DFT results

Q: What does r2SCAN ΔSCF on r2SCAN+rVV10 geometries give for a Si atom (in C2H8NSi; bonded to 2 H and N, and to O of the surface) of the adsorbed product of the step O-SiH2(NEt2)* → O-SiH2(NHEt)* + CH2=CH2 (earlier: SiH2(NEt2)2 binds at O-H and loses NEt2 as HNEt2) on a-SiO2 (4.1 OH/nm²) (adsorption density 0.69 nm⁻²) (remark: not checked against measurements; one small patch, and a learned potential made the glass; the surface is metastable, as it has a lower form; the product may have lower forms)?
A: The core-level Si 2p3/2 binding-energy shift (relative to Si bonded to 2 H and 2 N in gaseous SiH2(NEt2)2) is 1.42 eV, the initial-state part of the Si 2p3/2 shift (relative to Si bonded to 2 H and 2 N in gaseous SiH2(NEt2)2) is 1.62 eV and the final-state (screening) part of the Si 2p3/2 shift (relative to Si bonded to 2 H and 2 N in gaseous SiH2(NEt2)2) is -0.20 eV.